Calculated properties

With MGGAC, we obtain for Ti4NiCu3 (space group Pmm2, No. 25) a mean density of states in a window of roughly ±0.2 eV centred on E_F of 0.594 states/eV per atom. Calculations on Mg4ZrAg5 (space group P4/mmm) (+1% biaxial strain in the (110) plane) with r2SCAN yield a mean density of states in a window of roughly ±0.2 eV centred on E_F of 0.461 states/eV per atom, an energy relative to the unstrained structure of 1.607 meV per atom and an average of the two in-plane principal stresses (tension taken as positive) of 1.389 GPa. With LDA, we obtain for Au2Pb3 (space group P63/mmc, No. 194) a mean density of states in a window of roughly ±0.2 eV centred on E_F of 0.493 states/eV per atom. Calculations on SnSiC4N8 (space group P-43m, No. 215) with HSE06 yield a computed band-gap energy of 5.2 eV.